| Crystal | Space group | System | Theory | Remark | Result | measured |
|---|---|---|---|---|---|---|
| tetragonal Cs2ZnPb | P42/m, no. 84 | (103) slab | r²SCAN | may be polar | γ_surf 0.26 J m⁻² | - |
| triclinic As2O2S | P1, no. 1 | gap: G0W0, wavelength: 193, period: 100, width: 30, height: 150 | r2SCAN+rVV10 with the gap of G₀W₀@r2SCAN, with independent particles | - | index of refraction of the film at 193 nm 2.46; extinction coefficient κ of the film at a wavelength of 193 nm 1.20 | - |
| CsPt2SnGe | I4mm | - | PBEsol | - | minimum directional plasma frequency 2.18 eV; maximum plasma frequency over all directions 3.72 eV; ω_p,a 3.72 eV; Drude plasma frequency for E ∥ b 3.72 eV; ω_p,c 2.18 eV; rms Fermi velocity 5.68 10⁵ m/s | - |
| BeGeN2 | I-42d | temperature: 300 | Boltzmann equation in PET-MAD, on a structure that the potential relaxed and DFT didn't | - | isotropic average of the lattice thermal conductivity κ_l at room temperature from MLP-based BTE calculations 78.72 W/m-K; lattice thermal conductivity along the most conductive direction at room temperature from the Boltzmann transport equation with a machine-learned potential 84.33 W/m-K; Boltzmann-transport lattice thermal conductivity κ_l along the poorest-conducting direction at room temperature from a machine-learned force field 75.91 W/m-K; lattice thermal conductivity anisotropy ratio κ_max/κ_min at room temperature (BTE, machine-learned potential) 1.11; isotropic average of κ_l at room temperature in the absence of isotopic disorder (MLFF-based Boltzmann transport calculation) 94.52 W/m-K; MLIP-BTE average phonon linewidth normalized by frequency at room temperature 0.23 % | - |
| hexagonal GdFe3Al2 | P6/mmm, no. 191 | - | r²SCAN | - | magnetic moment 0.24 Bohr magnetons per atom | - |
| orthorhombic Cs7Rb2OTe | Cmcm, no. 63 | - | r²SCAN | - | ΔE_f -0.60 eV atom⁻¹ | - |
| rhombohedral K7WMo7O24 | R3m, no. 160 | - | r2SCAN, from the optical spectrum | - | Drude plasma frequency 4.83 eV | - |
| Cu11V6O26 | P-1 | - | r2SCAN+U | - | ρ 4.78 g/cm3; signed distance to the hull of all other phases (positive above) 6 meV per atom | density = 4.776 g/cm³ (fingerite, from X-ray cell) |
| rhombohedral Ge4Te3Se | R-3m, no. 166 | - | r2SCAN+rVV10 | - | magnetic moment 0.00 Bohr magnetons per atom | - |
| orthorhombic Th(CN2)2 | Fddd, no. 70 | - | DD-r2SCANH with spin-orbit coupling | - | calculated E_gap 5.16 eV | - |
| antifluorite Li2Te | - | - | r²SCAN | - | shear modulus G 20 GPa; Young modulus 48 GPa | - |
| TlF-I | - | - | HSE06 with spin-orbit coupling where it matters, averaged at 300 K, over all directions | - | direction-averaged hole mass from HSE06 1.80 m₀ | - |